DFT results

## Ag4Si in #121
PET-OMat-S (machine-learned potential) results
V/N: 19 Å3/atom

## W3Ag in #221
MS0 results
V/N: 16 Å3/atom

## TiCoPtGa in #119, under 4 GPa
PET-OMat-S (machine-learned potential) results
V/N: 14 Å3/atom

## WCoPt in #44, [010] axis strained uniaxially by -2%
HSE06 results
V/N: 13 Å3/atom

## ordered Ga0.625Al0.375N in #160
PET-OMAD-S (machine-learned potential) results
V/N: 11 Å3/atom

## Na3TeF in #221
r2SCAN results
V/N: 20 Å3/atom

## Ba4AsSe2I in P2/m
PBEsol results
V/N: 37 Å3/atom

## Y2ScCu3 in #123
r2SCAN results
V/N: 19 Å3/atom